DFT results

Sr3InRhO6 in R-3c, F on O's site, in the growth that favours it most by r2SCAN with HSE06 band edges (remark: further charges may be stable) → midgap formation energy 1.50 eV
MgCu₂SiSe₃S in No. 8, V_Se defect, 2a (0.64, 0, 0.23), allowed μi giving the lowest defect ΔHf by r2SCAN with HSE06 band edges → formation energy at the VBM for charge state +2 1.44 eV, formation energy at the VBM for charge state +1 2.18 eV, formation energy at the VBM for charge state 0 2.42 eV, formation energy at the VBM for charge state -1 4.04 eV, formation energy at the VBM for charge state -2 5.93 eV
barium vanadium oxide (Ba₂V₃O₉) in No. 4, (101̄)-oriented surface, terminated by O (out of BaO) over Ba (out of BaO) and O by r2SCAN → surface energy σ 0.7 J/m^2
barium gallium oxide (Ba₄Ga₂O₇) in No. 14, (010)-oriented surface, terminated by Ba over Ba₂O by r2SCAN → perpendicular relaxation of the outermost barium atoms away from the slab's central plane -0.18 angstrom